DFT results

formula	space group	system	functional	density of states within about 0.2 eV of the Fermi level [states/eV per atom]
hexagonal ordered Hf$_{0.5}$Zr$_{0.5}$N	P$\bar{6}$m2	-	DFT (LDA)	0.254
oP10-CrB$_4$	-	(010) slab, 10.9 Å film	DFT (LDA)	0.309